Simulation summary

## β-Si$_3$N$_4$(0001) covered with OH (6.0 nm⁻²) and NH (6.0 nm⁻²), recoil ejection of OH from the surface, kick along the outward normal to the group OH as a whole, which has 1 O-Si bond to the surface and whose O is outermost, 1.50 nm² cell at 0 K
PBEsol on r²SCAN geometries results
remark: not checked against measurements
frozen-atom removal energy (to take neutral OH far away with every atom frozen): 6.26 eV

## gas-phase reaction AsCl → As + Cl
a collision-limit estimate on ωB97M-V//PBE0-D3(BJ) results
remark: not checked against measurements
log10 of an upper bound on the high-pressure rate constant in s⁻¹ (200 °C): -19.5
log10 of an upper bound on the high-pressure rate constant in s⁻¹ (300 °C): -13.5
log10 of an upper bound on the high-pressure rate constant in s⁻¹ (400 °C): -9.4

## diamond (C), indium on a lattice site, in its lowest form at each charge
DFT-r2SCAN results
relaxation volume (charge +1, Fermi level at the valence band top): 16.2 Å³
relaxation volume (charge +1, Fermi level at the conduction band bottom): 17.0 Å³
slope of the formation energy with tensile biaxial strain in the (001) plane (charge +1, Fermi level at the valence band top): -815 meV/%
slope of the formation energy with tensile strain under uniaxial stress along [110] (charge +1, Fermi level at the valence band top, minimum over orientations): -421 meV/%
slope of the formation energy with tensile strain under uniaxial stress along [110] (charge +1, Fermi level at the valence band top, maximum over orientations): -383 meV/%

## H-terminated Si(111) (one H per top Si atom) with 5.2 H per nm² replaced by Br, reaction H(surface) + HBr(g) → Br(surface) + H2(g), 1.15 nm² cell
HSE06//r²SCAN+rVV10 results
remark: r2SCAN+rVV10 missed its lab check on metals
mean reaction energy (from zero up to this coverage): -0.64 eV
mean reaction energy (from 2.6 per nm² up to this coverage): -0.55 eV